First-principles data

At the hybrid DFT (HSE06) level, Na₂PtAs₂ (space group Cmcm, orthorhombic) shows a computed band-gap energy of 0.0 eV. At the DFT (LDA) level, a neutral Zn vacancy (next to 3 Se and 1 Te) in Zn2SeTe (space group P3m1) (36-atom cell, from the pure elements) (remark: doubtful: it includes the strain energy of another functional's geometry) shows a formation energy of 2.1 eV. According to DFT-PBEsol, the (010) surface plane of AlIn₅As₆ (space group Cm, monoclinic) (19.1 Å thick) has an E_vac − E_CBM of 4.4 eV. According to PBE0@PBE, the (0001) surface plane of hexagonal La₂O₃ (6.2 Å thick) has a computed minimum direct band gap of 6.205 eV. Measurements on La2O3 (C-form, Ia-3) find an optical gap of 5.6 eV (film, onset of strong absorption, UV absorption edge). At the PET-OMat-S (machine-learned potential) level, the (100) surface plane of ThOs₂Si₂ (space group I4/mmm, tetragonal) (8.4 Å thick) shows a surface energy σ of 2.1 J/m². At the PBEsol+D3(BJ) level, In₂GaAl₂PAs₄ (space group Cm, monoclinic) shows a computed band-gap energy of 0.5 eV. According to DFT-PBEsol, an Al_Co center (next to 10 Co and 2 Ru) in RuCo₆ (space group C2/m, monoclinic) (with 16.7% aluminum) has a DOS within ~0.4 eV of EF of 1.317 states/eV per atom, a near-EF spin polarization of -19.39 % and a highest spin magnetic moment among all atomic sites of 1.401 Bohr magnetons. At the DFT-PBE level, CuAu-ordered Al₀.₅Ga₀.₅As (space group P4̄m2, tetragonal) shows a highest Γ-point phonon frequency of the simulation cell of 358.8 cm^-1 and an excess enthalpy over a mechanical mixture of F4̄3m GaAs and F4̄3m AlAs of 2.815 meV per atom.